Within OFR2, La2Rh3Hg (R-3m) (remark: doubtful: it includes the strain energy of another functional's geometry) is found to have a formation energy per atom of -0.6 eV per atom.
Within r²SCAN+SOC, Ti2NbZn (I4/mmm, tetragonal) is found to have a formation energy per atom of -0.1 eV per atom.
Within LDA, ZrIrCuAl (F-43m, cubic) (remark: doubtful: it includes the strain energy of another functional's geometry) is found to have a formation energy per atom of -0.6 eV per atom.
Within HSE06, Y8Cu3Au3Zn2 (I4/mmm, tetragonal) (remark: doubtful: it includes the strain energy of another functional's geometry) is found to have a formation energy per atom of -0.5 eV per atom.
A freestanding sheet of CaMnCl4 (P2/m, monoclinic) (1 monolayer) was studied in LDA (remark: doubtful: it includes the strain energy of another functional's geometry), where its formation energy per atom equals -1.9 eV per atom.
Within TM, Ta2Co3Ni3Al4 (I4/mmm, tetragonal) (remark: doubtful: it includes the strain energy of another functional's geometry) is found to have a formation energy per atom of -0.5 eV per atom.
Within HSE06, ZrPt6Ag (P4/mmm, tetragonal) is found to have a formation energy per atom of -0.6 eV per atom.
Cu2ZnIn2S5 (Cm) was studied in MACE-MPA-0 (machine-learned potential), where its formation energy per atom equals -0.5 eV per atom.
Within r²SCAN+D3(BJ), a freestanding sheet of PtPdTe3Se (P3m1, trigonal) (1 monolayer) is found to have a formation energy per atom of -0.3 eV per atom.
Pb8Sn2SeS5Te4 (Amm2) was studied in r2SCAN, where its formation energy per atom equals -0.5 eV per atom.
Within HSE06+D3(BJ), ordered SnTe1.5S0.5 (Fmm2, orthorhombic) is found to have a formation energy per atom of -0.2 eV per atom.
Within PET-OMat-S (machine-learned potential), TaNbNi (Fmmm) is found to have a formation energy per atom of -0.2 eV per atom.